First-principles data

With HSE06, we obtain for the Ga–N complex (Ga_As–N_As) in GaAs (gallium arsenide) (charge +1, spin 1/2, about C1 symmetry, nucleus: Ga with 3 Ga at 2.46 to 2.56 Å, part of the defect and with the most spin) (remark: the isotropic part lacks core polarization) a smallest-magnitude principal value of the ⁶⁹Ga hyperfine tensor of 63.2 MHz, a ⁶⁹Ga A-tensor eigenvalue of intermediate magnitude of -193 MHz and a largest-magnitude principal value of the ⁶⁹Ga hyperfine tensor of -195 MHz.

Calculations on Ga-site Ag in GaN (gallium nitride) (charge -1, spin 1/2, about C3v symmetry, nucleus: Ga with 4 N at 1.92 to 1.96 Å, 1.92 Å from the atom with the most spin, mean of 3 alike) with HSE06 (remark: the isotropic part lacks core polarization) yield a smallest-magnitude principal value of the ⁶⁹Ga hyperfine tensor of -53.9 MHz, a ⁶⁹Ga A-tensor eigenvalue of intermediate magnitude of -55.8 MHz and a largest-magnitude principal value of the ⁶⁹Ga hyperfine tensor of -56.7 MHz.

With HSE06, we obtain for Ga-site Mn in monoclinic gallium oxide (charge -1, spin 5/2, on the Ga site with 6 O at a mean 2.00 Å, about Cs symmetry, nucleus: Ga with 6 O at 1.89 to 2.10 Å, 3.05 Å from the atom with the most spin, mean of 2 alike) (remark: the isotropic part lacks core polarization) a smallest-magnitude principal value of the ⁶⁹Ga hyperfine tensor of 5.64 MHz, a ⁶⁹Ga A-tensor eigenvalue of intermediate magnitude of 5.90 MHz and a largest-magnitude principal value of the ⁶⁹Ga hyperfine tensor of 7.57 MHz.